Simulation summary

Al in place of one Sc atom 4.9 Å below the Al/Sc-terminated Al3Sc(111) surface / rev-vdW-DF2 / height of Al relative to the top atomic plane of the clean surface: -4.83 angstrom / deviation of the aluminum atom from the regular lattice position: 0.08 angstrom / Al-to-nearest-Al distance: 2.83 angstrom / Bader effective charge of Al: 0.17 e / maximum displacement of the host atoms: 0.05 angstrom
gas-phase reaction RuCp2 + SiCl(OSiH3)3 → RuCpCl + Si(OSiH3)3(cyclo[CHCHCHCHCH]), second reactant: a molecular model of a chloride; surface modeled: silica / ωB97M-V//ωB97X-D3(BJ) / Eckart tunneling correction factor for the highest transition state at 100 °C: 1 / Eckart tunneling correction factor for the highest transition state at 200 °C: 1 / Eckart tunneling correction factor for the highest transition state at 300 °C: 1 / Eckart tunneling correction factor for the highest transition state at 400 °C: 1
additional tin atom in the amorphous Si3N4 matrix, charge 0, mean over cells' lowest sites / HSE06 on r2SCAN geometries (remark: not checked against measurements; a learned potential made the glass; the guest binds to a flaw of the glass in some cells) / E_sol vs. isolated Sn atom: -1.07 eV
a-InGaZnO (In:Ga:Zn = 2:1:2), Zn atom (bonded to 4 O; to 5 O without the defect; 2.44 Å from the defect) at an O vacancy (charge +2; the missing O was bonded to 2 In, 1 Ga and 1 Zn; nearest metals Ga at 2.1 Å, Zn at 2.4 Å, In at 2.4 Å, In at 2.6 Å and Ga at 3.2 Å) / LAK on r2SCAN geometries (remark: such values missed their lab check; a learned potential made the glass) / nuclear quadrupole coupling constant C_Q of ⁶⁷Zn: 18.3 MHz
CH3O(ads) → HCHO(ads) + H(ads) on NiSi(111) with mixed Ni/Si termination / harmonic transition-state theory on optB88-vdW//rev-vdW-DF2 (remark: the same calculation in rev-vdW-DF2 missed its lab check on barriers) / log10(k_f/s⁻¹) at 200 °C: -3.8 / log10(k_f/s⁻¹) at 300 °C: -1.0 / log10(k_f/s⁻¹) at 400 °C: 0.9 / base-10 logarithm of the per-site reverse rate constant in s⁻¹ at 300 °C and unit coverages: -1.7
amorphous InGaZnO4 with 6.9 OH per nm², surface Ga atom (bonded to 3 O, and to F of the adsorbate; 1.4 Å below the adsorbate-free surface's top heavy atom) beside intact adsorbed BF3, coverage 0.86 per nm² / r2SCAN+rVV10 (remark: one small patch, and a learned potential made the glass; the surface is metastable, as it has a lower form; partly dissociated, with a bond stretched by over 18%; a bond of the surface opens) / smallest bond length d(Ga–O): 1.80 angstrom / maximum bond distance r_max(Ga–O): 1.86 angstrom / Ga–F bond length to the adsorbate: 1.90 angstrom
the reaction H2* + F* → HF* + H* on Si-terminated tetragonal WSi2(112) / r2SCAN+rVV10//rev-vdW-DF2 (remark: not checked against measurements) / ΔE_rxn (species adsorbed separately): 1.00 eV
gaseous ReMe3, name: trimethylrhenium / binary-encounter-Bethe (BEB) theory on Hartree-Fock orbitals with an ωB97M-V threshold (remark: not checked against measurements; Hartree-Fock's electronic state may differ from DFT's) / peak electron-impact TICS: 15.3 Å² / peak position of the electron-impact ionization cross section: 70 eV